Calculated properties

Crystal  System  Theory  Remark  Isotropic ⁶⁹Ga hyperfine coupling a [MHz]  Axial ⁶⁹Ga hyperfine coupling b (A∥ = a + 2b) [MHz]
hexagonal GaN  complex formed by a Ge-for-Ga substitution and interstitial N (Ge_Ga–N_i), charge +1, spin 1/2, about C1 symmetry, nucleus: Ga with 4 N at 1.91 to 1.94 Å, 2.64 Å from the atom with the most spin  HSE  the isotropic part lacks core polarization  84.4  13.3
monoclinic Ga2O3  complex formed by a C-for-O substitution and a Cl-for-O substitution (C_O–Cl_O), charge 0, spin 1/2, on the O site with 3 Ga at a mean 1.91 Å and the O site with 4 Ga at a mean 2.01 Å, about Cs symmetry, nucleus: Ga with 3 O at 1.84 to 1.88 Å and 1 C at 1.91 Å, 1.91 Å from the atom with the most spin  DD-PBE0 on HSE06 geometries  this charge is never the stable one; the isotropic part lacks core polarization  -129  6.58